Simulation summary

crystal, case, method, remark, result
non-crystalline InGaZnO₄ formed by cooling at 270 kelvin per picosecond, "O atom (neighbours Ga at 1.91 Å (which has 4 O), Zn at 1.94 Å (3 O), Zn at 2.02 Å (3 O), Zn at 2.21 Å (6 O); 3.03 Å from the defect) at an O vacancy (charge 0; the missing O was bonded to 1 In, 1 Ga and 2 Zn; nearest metals Ga at 1.5 Å, In at 1.9 Å, Zn at 2.2 Å, Zn at 2.5 Å and In at 3.5 Å), convolved with a 1 eV broadening function, energies calibrated on the observed peak of ZnO", r2SCAN with a full core hole, such values missed their lab check; a learned potential made the glass, O K-edge absorption onset at a cross section of 0.25 Mb 532.23 eV; normalized first moment of the O K-edge XAS spectrum over 528–548 eV 538.45 eV; energy of the 1st of 3 peaks in the oxygen K-edge X-ray absorption spectrum 533.5 eV; O K-edge absorption peak energy (2nd of 3 peaks) 535.8 eV; O K-edge XANES peak position (peak 3 of 3) 537.6 eV
amorphous indium-gallium oxide (1:1 In:Ga), "O atom (neighbours Ga at 2.02 Å (which has 5 O), In at 2.07 Å (5 O), In at 2.10 Å (5 O)), undefected host, quenched structure no. 1, broadening width 1 eV, energies corrected to reproduce the experimental peak in ZnO", r2SCAN with a full core hole, such values missed their lab check; a learned potential made the glass, O K-edge absorption onset at a cross section of 0.25 Mb 530.90 eV; normalized first moment of the O K-edge XAS spectrum over 528–548 eV 538.44 eV; energy of the 1st of 4 peaks in the oxygen K-edge X-ray absorption spectrum 533.2 eV; O K-edge absorption peak energy (2nd of 4 peaks) 535.3 eV; O K-edge XANES peak position (peak 3 of 4) 537.7 eV; oxygen K-edge absorption peak energy (4th of 4 peaks) 542.2 eV